Computed values

r²SCAN+U run on ZnMn2SnO6 (R3) finished: effective density of states in the valence band at room temperature = 8.9e+19 cm^-3, VB1–VB2 splitting in the spin channel of the VBM = 0.20 eV, magnitude of the VBM offset between spin channels = 1.70 eV
r²SCAN+U run on ZnVF5 (P2_1/c) finished: effective density of states in the valence band at room temperature = 1.9e+21 cm^-3, VB1–VB2 splitting in the spin channel of the VBM = 0.00 eV, magnitude of the VBM offset between spin channels = 2.75 eV
r²SCAN+U+rVV10 run on VF4 (C2/c) finished: effective density of states in the valence band at room temperature = 5e+20 cm^-3, VB1–VB2 splitting in the spin channel of the VBM = 0.36 eV, magnitude of the VBM offset between spin channels = 2.93 eV
r²SCAN+rVV10 run on C16H14CoN8 (P21/c) finished: effective density of states in the valence band at room temperature = 3.3e+20 cm^-3, VB1–VB2 splitting in the spin channel of the VBM = 0.00 eV, magnitude of the VBM offset between spin channels = 0.51 eV
r²SCAN+rVV10 run on C4H4CoN2O10V4 (P21/m) finished: effective density of states in the valence band at room temperature = 3.4e+20 cm^-3, VB1–VB2 splitting in the spin channel of the VBM = 0.00 eV, magnitude of the VBM offset between spin channels = 0.81 eV
r²SCAN+rVV10 run on CsZnNpSe3 (Cmcm) finished: effective density of states in the valence band at room temperature = 8.4e+19 cm^-3, VB1–VB2 splitting in the spin channel of the VBM = 0.00 eV, magnitude of the VBM offset between spin channels = 1.78 eV
r²SCAN+U run on In2Nb6VCl18 (R-3) finished: effective density of states in the valence band at room temperature = 1.5e+19 cm^-3, VB1–VB2 splitting in the spin channel of the VBM = 0.47 eV, magnitude of the VBM offset between spin channels = 0.00 eV
r²SCAN+U+rVV10 run on HgCoBr4 (P-42c) finished: effective density of states in the valence band at room temperature = 2.9e+19 cm^-3, VB1–VB2 splitting in the spin channel of the VBM = 0.00 eV, magnitude of the VBM offset between spin channels = 0.07 eV
r²SCAN+rVV10 run on K3Y2UTe6 (C2/m) finished: effective density of states in the valence band at room temperature = 4.7e+20 cm^-3, VB1–VB2 splitting in the spin channel of the VBM = 0.00 eV, magnitude of the VBM offset between spin channels = 1.27 eV
r²SCAN+U run on RbNi4(PO4)3 (Pnnm) finished: effective density of states in the valence band at room temperature = 1.5e+20 cm^-3, VB1–VB2 splitting in the spin channel of the VBM = 0.00 eV, magnitude of the VBM offset between spin channels = 0.36 eV
r²SCAN+U+rVV10 run on RbCuVCl6 (C2) finished: effective density of states in the valence band at room temperature = 5.8e+20 cm^-3, VB1–VB2 splitting in the spin channel of the VBM = 0.01 eV, magnitude of the VBM offset between spin channels = 0.36 eV
r2SCAN run on RbLiRhF6 (P312) finished: effective density of states in the valence band at room temperature = 1.3e+21 cm^-3, VB1–VB2 splitting in the spin channel of the VBM = 0.01 eV, magnitude of the VBM offset between spin channels = 0.35 eV
r²SCAN+rVV10 run on ordered GdI0.5Cl2.5 (Pm) finished: effective density of states in the valence band at room temperature = 1.9e+20 cm^-3, VB1–VB2 splitting in the spin channel of the VBM = 0.10 eV, magnitude of the VBM offset between spin channels = 0.02 eV
r2SCAN run on Gd3AcV4O16 (C222) finished: effective density of states in the valence band at room temperature = 8.7e+20 cm^-3, VB1–VB2 splitting in the spin channel of the VBM = 0.00 eV, magnitude of the VBM offset between spin channels = 0.01 eV
r²SCAN+U run on Cs2UBr5Cl (I4mm) finished: effective density of states in the valence band at room temperature = 1.8e+20 cm^-3, VB1–VB2 splitting in the spin channel of the VBM = 0.01 eV, magnitude of the VBM offset between spin channels = 0.91 eV
r²SCAN+U run on Mg2MnHfO6 (R3) finished: effective density of states in the valence band at room temperature = 1.5e+20 cm^-3, VB1–VB2 splitting in the spin channel of the VBM = 0.06 eV, magnitude of the VBM offset between spin channels = 0.17 eV
r²SCAN+U run on K2CoBr2F2 (C2/m) finished: effective density of states in the valence band at room temperature = 3.1e+20 cm^-3, VB1–VB2 splitting in the spin channel of the VBM = 0.45 eV, magnitude of the VBM offset between spin channels = 0.11 eV
r2SCAN run on K4BaPu3O12 (Im-3m) finished: effective density of states in the valence band at room temperature = 3.7e+19 cm^-3, VB1–VB2 splitting in the spin channel of the VBM = 0.24 eV, magnitude of the VBM offset between spin channels = 1.17 eV
r2SCAN run on NaTlIrF6 (P-31c) finished: effective density of states in the valence band at room temperature = 1.5e+20 cm^-3, VB1–VB2 splitting in the spin channel of the VBM = 0.02 eV, magnitude of the VBM offset between spin channels = 0.25 eV
r2SCAN run on EuInGe2O7 (C2) finished: effective density of states in the valence band at room temperature = 4.7e+20 cm^-3, VB1–VB2 splitting in the spin channel of the VBM = 0.06 eV, magnitude of the VBM offset between spin channels = 0.47 eV
r²SCAN+U run on MnVF5 (C2/c) finished: effective density of states in the valence band at room temperature = 5.9e+20 cm^-3, VB1–VB2 splitting in the spin channel of the VBM = 0.12 eV
r²SCAN+U run on ZrTiMoO6 (Pc) finished: effective density of states in the valence band at room temperature = 5.3e+19 cm^-3, VB1–VB2 splitting in the spin channel of the VBM = 0.23 eV, magnitude of the VBM offset between spin channels = 1.16 eV
r²SCAN+U run on Cs2Li2NiF6 (C2/m) finished: effective density of states in the valence band at room temperature = 1.5e+21 cm^-3, VB1–VB2 splitting in the spin channel of the VBM = 0.12 eV, magnitude of the VBM offset between spin channels = 0.13 eV
r2SCAN run on TlAgPuS3 (Cmcm) finished: effective density of states in the valence band at room temperature = 2.8e+19 cm^-3, VB1–VB2 splitting in the spin channel of the VBM = 0.05 eV, magnitude of the VBM offset between spin channels = 0.15 eV